Computed values

Calculations on the (010) surface of Zn2GaO2N (space group Cmc21) (against: GaN) with band alignment in DD-RSH-CAM (as a correction to r2SCAN) yield a DD-RSH-CAM Ec − Ec(GaN) of -0.79 eV, a hole injection barrier from GaN (DD-RSH-CAM) of 0.31 eV and a lower of the electron and hole barriers from GaN calculated with DD-RSH-CAM of -0.79 eV.